Ru2AgP3 (space group #6); r2SCAN+rVV10 (remark: the magnetic order is undecided); net magnetization: 0.0 μB per atom
Al2SiO5 (space group #59); hybrid DFT (HSE06); net magnetization: 0.0 μB per atom